formula & symmetry & functional & result \\
\hline
HgRb2Br3Cl & Immm & HSE & calculated band gap 2.0 eV \\
ScTi5In2 & Amm2 & r²SCAN & site moments (Sc) 0.33 μB \\
RhBiBa2O6 & Fm-3m & r²SCAN & permittivity at 633 nm (ε1) 12; permittivity at 633 nm (ε2) 8.6 \\
C11H18Cl3N3O3 & Pc & HSE & calculated least direct gap 5.75 eV; calculated band gap with spin-orbit coupling 5.75 eV \\
ZnRhW & P4/nmm & r²SCAN & quadrupole coupling size (Zn) 3.64 MHz; highest NQR line (Zn) 1.09 MHz \\
HgCu2K2Br6 & C2/m & r2SCAN+rVV10 & mean Bader basin volume (K) 23.5 Å³; mean Bader basin volume (Cu) 16.1 Å³; mean Bader basin volume (Hg) 22.1 Å³; mean Bader basin volume (Br) 37.6 Å³ \\
PtRhVNb & Pmmm & r²SCAN & formation energy -0.6 eV/atom \\
Bi3LaSe6 & P21/m & r2SCAN+rVV10 shifted to the HSE06 gap & refractive index at long wavelengths 3.41; electronic permittivity 11.7; refractive index at 589 nm 4.31; birefringence at long wavelengths 0.105; birefringence at 589 nm 0.224; onset of direct absorption at 1 per μm 1.79 eV \\
Tl3LaY2Te6 & C2/m & r2SCAN+rVV10 & distance to the next valence band 0.89 eV \\
C6H12O4·H2O & C2 & HSE & calculated band gap 7.4 eV \\
Tl3AsS3 & R3m & r2SCAN+rVV10 shifted to the HSE06 gap & refractive index at long wavelengths 2.99; electronic permittivity 8.95; refractive index at 589 nm 3.40; birefringence at long wavelengths 0.175; birefringence at 589 nm 0.091; onset of direct absorption at 1 per μm 1.65 eV \\
Pb3RaSe4 & Cmmm & r2SCAN+rVV10 & electron effective mass 0.19 m_e \\
Al10Fe2Sc & Cmcm & r²SCAN & colour CIELAB (L*) 81; colour CIELAB (a*) 0.00; colour CIELAB (b*) 0.00; colour CIELAB (C*) 0.00 \\
Sn2GeAsP2 & Fmm2 & r²SCAN & calculated band gap with spin-orbit coupling 0.00 eV \\
TcMo2Se4 & P-1 & r²SCAN & nearest neighbours (Mo–Se) 2.49 Å; nearest neighbours (Tc–Se) 2.54 Å \\
CrAl7Bi4O18 & P2 & r2SCAN+U & formation energy -2.7 eV/atom \\